Computed values

Calculations on Ru(Nb) in B-Nb₂O₅ (space group C2/c, no. 15) with HSE06 (remark: a further charge may be stable) yield a highest stable charge of 3 e and a lowest stable charge of -3 e.